DFT results

We ran r2SCAN on ζ-divanadium pentoxide (T = 600 K) and found that its lattice thermal conductivity along the a axis is 1.8 W/m-K, its lattice thermal conductivity κ_l in the b direction is 4.2 W/m-K and its c-axis lattice thermal conductivity is 2.4 W/m-K.
We ran r2SCAN on Hf2ZrNi4Sb4 (space group I-42m) (at 300 K) and found that its lattice thermal conductivity along the a axis is 8.6 W/m-K, its lattice thermal conductivity κ_l in the b direction is 8.6 W/m-K and its c-axis lattice thermal conductivity is 8.0 W/m-K.
When Ca3Zr2SnN6 (space group C2/m) (at 300 K) is calculated with r2SCAN, the κ_L is 8.1 W/m-K, the lattice contribution to thermal conductivity in the isotopically pure limit is 8.2 W/m-K, the κ_L at 100 nm grain size is 5.1 W/m-K, the thermal diffusivity due to phonons is 3.2 mm²/s, the ρc_v is 2.51 MJ/(m³ K) and the heat-capacity-weighted anharmonic phonon linewidth as a percentage of frequency is 2.6.
When MgAl₃SiO₆(BO₃) (space group Pnma, No. 62) (T = 600 K) is calculated with r2SCAN, the κ_L is 5.8 W/m-K, the lattice contribution to thermal conductivity in the isotopically pure limit is 5.9 W/m-K, the κ_L at 100 nm grain size is 4.6 W/m-K, the thermal diffusivity due to phonons is 1.8 mm²/s, the ρc_v is 3.24 MJ/(m³ K) and the heat-capacity-weighted anharmonic phonon linewidth as a percentage of frequency is 2.1.
We ran r2SCAN on SrHg₂O₂Cl₂ (space group P2₁/c, No. 14) (T = 300 K) and found that its κ_L is 1.1 W/m-K, its lattice contribution to thermal conductivity in the isotopically pure limit is 1.1 W/m-K, its κ_L at 100 nm grain size is 0.84 W/m-K, its thermal diffusivity due to phonons is 0.59 mm²/s, its ρc_v is 1.81 MJ/(m³ K) and its heat-capacity-weighted anharmonic phonon linewidth as a percentage of frequency is 3.1.
We ran r2SCAN on Ca₂Mg(BO₃)₂ (space group C2/m, No. 12) (T = 600 K) and found that its κ_L is 2.3 W/m-K, its lattice contribution to thermal conductivity in the isotopically pure limit is 2.3 W/m-K, its κ_L at 100 nm grain size is 2.1 W/m-K, its thermal diffusivity due to phonons is 0.66 mm²/s, its ρc_v is 3.45 MJ/(m³ K) and its heat-capacity-weighted anharmonic phonon linewidth as a percentage of frequency is 7.4.
When IrAsTe (space group P213) (at 600 K) is calculated with r2SCAN, the κ_L is 9.6 W/m-K, the lattice contribution to thermal conductivity in the isotopically pure limit is 9.8 W/m-K, the κ_L at 100 nm grain size is 5.9 W/m-K, the thermal diffusivity due to phonons is 4.7 mm²/s, the ρc_v is 2.05 MJ/(m³ K) and the heat-capacity-weighted anharmonic phonon linewidth as a percentage of frequency is 0.49.
We ran r2SCAN+U on FeInTeO₆ (space group P4₂nm, No. 102) (T = 600 K) and found that its κ_L is 6.6 W/m-K, its lattice contribution to thermal conductivity in the isotopically pure limit is 6.6 W/m-K, its κ_L at 100 nm grain size is 4.8 W/m-K, its thermal diffusivity due to phonons is 2.0 mm²/s, its ρc_v is 3.28 MJ/(m³ K) and its heat-capacity-weighted anharmonic phonon linewidth as a percentage of frequency is 2.9.
We ran r2SCAN on Ca3Si9B36C (space group R3m) (at 600 K) and found that its κ_L is 15 W/m-K, its lattice contribution to thermal conductivity in the isotopically pure limit is 15 W/m-K, its κ_L at 100 nm grain size is 6.9 W/m-K, its thermal diffusivity due to phonons is 4.3 mm²/s, its ρc_v is 3.40 MJ/(m³ K) and its heat-capacity-weighted anharmonic phonon linewidth as a percentage of frequency is 0.82.
We ran r2SCAN on Mg₃MnS₄ (space group P2/c, No. 13) (T = 300 K) and found that its κ_L is 5.4 W/m-K, its lattice contribution to thermal conductivity in the isotopically pure limit is 5.4 W/m-K, its κ_L at 100 nm grain size is 3.4 W/m-K, its thermal diffusivity due to phonons is 2.5 mm²/s, its ρc_v is 2.14 MJ/(m³ K) and its heat-capacity-weighted anharmonic phonon linewidth as a percentage of frequency is 2.3.
When CrPSe₃S (space group C2/m, No. 12) (T = 600 K) is calculated with r2SCAN+rVV10, the κ_L is 2.0 W/m-K, the lattice contribution to thermal conductivity in the isotopically pure limit is 2.0 W/m-K, the κ_L at 100 nm grain size is 1.5 W/m-K, the thermal diffusivity due to phonons is 1.2 mm²/s, the ρc_v is 1.75 MJ/(m³ K) and the heat-capacity-weighted anharmonic phonon linewidth as a percentage of frequency is 2.4.
We ran r2SCAN on rubidium hexafluoroplatinate(IV) (space group P3̄m1, No. 164) (T = 300 K) and found that its κ_L is 0.98 W/m-K, its lattice contribution to thermal conductivity in the isotopically pure limit is 0.98 W/m-K, its κ_L at 100 nm grain size is 0.89 W/m-K, its thermal diffusivity due to phonons is 0.45 mm²/s, its ρc_v is 2.20 MJ/(m³ K) and its heat-capacity-weighted anharmonic phonon linewidth as a percentage of frequency is 5.0.
We ran r2SCAN on SrHo₂S₄ (space group Pnma, No. 62) (T = 600 K) and found that its κ_L is 1.3 W/m-K, its lattice contribution to thermal conductivity in the isotopically pure limit is 1.3 W/m-K, its κ_L at 100 nm grain size is 1.0 W/m-K, its thermal diffusivity due to phonons is 0.76 mm²/s, its ρc_v is 1.68 MJ/(m³ K) and its heat-capacity-weighted anharmonic phonon linewidth as a percentage of frequency is 4.7.
We ran r2SCAN on CuPt-ordered GaAlAs₂ (T = 600 K) and found that its κ_L is 19 W/m-K, its lattice contribution to thermal conductivity in the isotopically pure limit is 19 W/m-K, its κ_L at 100 nm grain size is 9.9 W/m-K, its thermal diffusivity due to phonons is 11 mm²/s, its ρc_v is 1.77 MJ/(m³ K) and its heat-capacity-weighted anharmonic phonon linewidth as a percentage of frequency is 0.82.
We ran r2SCAN on matlockite-type calcium hydride chloride (T = 300 K) and found that its lattice thermal conductivity along the a axis is 6.3 W/m-K, its lattice thermal conductivity κ_l in the b direction is 6.3 W/m-K and its c-axis lattice thermal conductivity is 3.5 W/m-K.
When Ca₃IrO₆ (space group R3̄, No. 148) (T = 600 K) is calculated with r2SCAN, the lattice thermal conductivity along the a axis is 3.9 W/m-K, the lattice thermal conductivity κ_l in the b direction is 3.9 W/m-K and the c-axis lattice thermal conductivity is 3.5 W/m-K.